DFT results

DFT (PBEsol) predicts that Ti5Cr (Cmmm, #65) has a formation enthalpy of 0.02 eV atom⁻¹.
PET-MAD-S 1.6+D3(BJ) (machine-learned potential) predicts that CsNa2TaSe4 (I-42m, #121) has a formation enthalpy of -1.24 eV atom⁻¹.
DFT (PBEsol) predicts that KBiNb2O6 (I-42m, #121) has a formation enthalpy of -2.21 eV atom⁻¹.
DFT (PBEsol) gives In2Ga5Sb7 (R3m) a formation enthalpy of -0.09 eV atom⁻¹.
mBEEF gives Ti4Se6TeS (P1) (remark: doubtful: it includes the strain energy of another functional's geometry) a formation enthalpy of -1.13 eV atom⁻¹.
DFT (PBEsol) gives CsO4Cl (P4_2/nmc, #137) a formation enthalpy of -0.79 eV atom⁻¹. Experimentally, CsO4Cl (rhomb, Pnma) has a formation enthalpy of -437.2 kJ/mol (298 K).
HSE06 hybrid DFT gives Rb2SnClBr5 (I4mm, #107) a formation enthalpy of -1.41 eV atom⁻¹.
PET-OMat-S (machine-learned potential) gives PtPdV6Si4 (Pm, #6) a formation enthalpy of -0.44 eV atom⁻¹.
r2SCAN meta-GGA predicts that Ta2OsIr2NiZn2 (P-4m2, #115) (remark: doubtful: it relaxed to a cell whose proportions differ from the given one's by over 8%) has a formation enthalpy of -0.44 eV atom⁻¹.
HSE06 hybrid DFT gives Tl2WBr6 (Fm-3m) a formation enthalpy of -0.66 eV atom⁻¹.
optB88-vdW predicts that Pt5CdSi (P4/mmm, #123) has a formation enthalpy of -0.37 eV atom⁻¹.
PET-OMat-S (machine-learned potential) gives Ge5Se7 (C2/m) (remark: doubtful: it relaxed to a cell whose proportions differ from the given one's by over 8%) a formation enthalpy of -0.17 eV atom⁻¹.
DFT (PBEsol) predicts that CdGa2GeAs4 (I-42m, #121) has a formation enthalpy of -0.18 eV atom⁻¹.
DFT-LDA predicts that ScTiPbN (P-3m1, #164) (remark: doubtful: it includes the strain energy of another functional's geometry) has a formation enthalpy of -1.33 eV atom⁻¹.
HSE06 hybrid DFT predicts that CsAuTeSe2 (C2/c, #15) (remark: doubtful: it includes the strain energy of another functional's geometry) has a formation enthalpy of -0.53 eV atom⁻¹.
DFT (PBEsol) gives Mg2GdAg (I4/mmm, #139) a formation enthalpy of -0.10 eV atom⁻¹.